Simulation summary

Task: estimate the LAK result for V4C (I41/amd) (remark: doubtful: it includes the strain energy of another functional's geometry).
Answer: formation enthalpy -0.24 eV per atom

Q: What does HSE06 give for CaLiBr3 (R3c)?
A: The formation enthalpy is -2.04 eV per atom.

Task: estimate the BEEF-vdW result for Sn2PbHgTe4 (P2/m).
Answer: formation enthalpy -0.22 eV per atom

Task: estimate the PET-OMAD-S (machine-learned potential) result for HfAlC2 (P4/mmm).
Answer: formation enthalpy -0.11 eV per atom

Q: What does HSE06 give for NbVP2 (Pmc21)?
A: The formation enthalpy is -0.94 eV per atom.

Task: estimate the r2SCAN result for VTi4HfN6 (P4/mmm).
Answer: formation enthalpy -1.78 eV per atom

Task: estimate the MACE-MPA-0 (machine-learned potential) result for GaRhRuGe (F-43m).
Answer: formation enthalpy -0.42 eV per atom

Q: What does r2SCAN give for Ag2ZnGeS3Te (Cm)?
A: The formation enthalpy is -0.38 eV per atom.

Q: What does AM05 give for Cr2Mo6Ti3Zr (R3m) (remark: doubtful: it includes the strain energy of another functional's geometry)?
A: The formation enthalpy is -0.01 eV per atom.

Q: What does LDA give for T-NbYO4 (remark: doubtful: it includes the strain energy of another functional's geometry)?
A: The formation enthalpy is -3.55 eV per atom.

Task: estimate the LDA result for HfCuAl5 (P4/mmm).
Answer: formation enthalpy -0.25 eV per atom

Task: estimate the LDA result for CaAs2O6 (C2/m).
Answer: formation enthalpy -1.75 eV per atom